With PET-OMat-S (machine-learned potential), we obtain for Sr2AuSb (P4/mmm) (remark: without LO-TO splitting) a highest-frequency Γ mode without LO–TO splitting of 136 cm^-1.
With DFT (PBEsol), we obtain for TaRh (P4/mmm, no. 123) (remark: without LO-TO splitting) a highest-frequency Γ mode without LO–TO splitting of 201 cm^-1.
With DFT (PBEsol), we obtain for AgScSiSe4 (I-4, no. 82) (remark: without LO-TO splitting) a highest-frequency Γ mode without LO–TO splitting of 412 cm^-1.
With PET-OMAD-S+D3(BJ) (machine-learned potential), we obtain for ZnSb2S (R3m, no. 160) (remark: without LO-TO splitting) a highest-frequency Γ mode without LO–TO splitting of 294 cm^-1.
Calculations on Y6Mg2AlIn3 (I4mm) with PET-MAD-S 1.6 (machine-learned potential) (remark: without LO-TO splitting) yield a highest-frequency Γ mode without LO–TO splitting of 226 cm^-1.
With SevenNet-0 (machine-learned potential), we obtain for AgRu7 (P4/mmm) (remark: without LO-TO splitting) a highest-frequency Γ mode without LO–TO splitting of 213 cm^-1.
Calculations on tetragonal iron disilicide (uniaxial [001] strain of -2%) with rVV10 (remark: without LO-TO splitting) yield a highest-frequency Γ mode without LO–TO splitting of 566 cm^-1.
With DFT-LDA, we obtain for CdSnSeO6 (P312, no. 149) (remark: without LO-TO splitting) a highest-frequency Γ mode without LO–TO splitting of 667 cm^-1.
Calculations on Sr2CdI6 (C2/m, no. 12) (fixed Sr2MgI6 cell) with rVV10 (remark: without LO-TO splitting) yield a highest-frequency Γ mode without LO–TO splitting of 149 cm^-1.
Calculations on Cu7Al (Fm-3m, no. 225) with PET-OMat-S (machine-learned potential) (remark: without LO-TO splitting) yield a highest-frequency Γ mode without LO–TO splitting of 297 cm^-1.
Calculations on ordered In0.25Al0.75As0.25Sb0.75 (Cm, no. 8) (pressurized to 1 GPa) with PET-OMat-S (machine-learned potential) (remark: without LO-TO splitting) yield a highest-frequency Γ mode without LO–TO splitting of 343 cm^-1.
With r2SCAN meta-GGA, we obtain for AuZn5 (P-62m, no. 189) (remark: without LO-TO splitting) a highest-frequency Γ mode without LO–TO splitting of 205 cm^-1.